DFT results

DFT-HSE06 predicts that AcNbO₄ (Cmc2₁) has a computed lowest direct bandgap of 4.32 eV. r2SCAN+rVV10 predicts that MoTcO4Cl2 (P21/m) has a computed lowest direct bandgap of 1.22 eV. DFT-r2SCAN predicts that GdAl₃ (R3̄m) has a volumetric mass density of 5.04 g/cm3, a decomposition energy ΔE_d (compound minus competing phases) of 11 meV atom⁻¹, a cohesive energy of 4.14 eV atom⁻¹ and an electronic DOS g(E_F) of 0.33 per eV per atom. When GdAl3 (P63/mmc) is measured, the density is 4.979 g/cm³ (X-ray density). DFT-r2SCAN predicts that TaVNi (Cmcm) (remark: the magnetic order is undecided) has a total magnetic moment per atom of 0.4 μB per atom.